DFT results

* Ba3SrO3 (space group R3m): r2SCAN isotropic aggregate V_S 1.588 km/s, Debye temperature Θ_D from the average sound velocity 170.7 K